Simulation summary

## TiTa3Hg (P4/nmm)
r2SCAN meta-GGA results
crystal density: 14.35 g cm⁻³
formation energy with respect to competing phases: 28 meV/atom
atomization energy per atom: 5.83 eV atom⁻¹
N(EF): 0.89 per eV per atom

## Th2RhCu2 (Cmcm)
DFT (PBEsol) results
crystal density: 11.27 g cm⁻³
formation energy with respect to competing phases: 28 meV/atom
N(EF): 0.70 per eV per atom

## Mg2Al2Si6C7O3 (P-3m1)
r2SCAN+rVV10 results
crystal density: 3.26 g cm⁻³
formation energy with respect to competing phases: 31 meV/atom
atomization energy per atom: 6.21 eV atom⁻¹

## CoAlGeO5 (Cc), no spin
r2SCAN meta-GGA results
crystal density: 5.50 g cm⁻³
atomization energy per atom: 5.39 eV atom⁻¹